amorphous InGaZnO4 with a surface OH density of 6.9 nm⁻², surface Ga atom (bonded to 3 O, and to F of the adsorbate; 1.4 Å below the adsorbate-free surface's top heavy atom) beside intact adsorbed BF3, areal coverage of 0.86 per square nanometer by r2SCAN on r2SCAN+rVV10 geometries (remark: one small patch, and a learned potential made the glass; the surface is metastable, as it has a lower form; partly dissociated, with a bond stretched by over 18%; a bond of the surface opens) -> net Bader charge of the gallium atom in the ground state 1.93 e, Bader charge of Ga with the core hole (hole charge included) 2.33 e
zinc-blende GaAs (F-43m), H_i, charge -1, atom: Ga with 1 H at 1.66 Å and 4 As at 2.44 to 2.91 Å, 1.7 Å from the defect by r²SCAN -> net Bader charge on Ga in the ground state 0.76 e, change in Ga Bader charge relative to the perfect crystal 0.09 e
β-Ga2O3 (C2/m), Pb_Ga, charge +1, on the Ga site with 6 O at 1.94 to 2.07 Å, atom: Ga with 4 O at 1.82 to 1.86 Å, 3.4 Å from the defect by r²SCAN -> net Bader charge on Ga in the ground state 1.92 e, change in Ga Bader charge relative to the perfect crystal 0.01 e
hexagonal GaN, V_Ga-H_i complex, charge -2, atom: Ga with 4 N at 1.86 to 2.00 Å, 3.1 Å from the defect by r²SCAN -> net Bader charge on Ga in the ground state 1.61 e, change in Ga Bader charge relative to the perfect crystal 0.00 e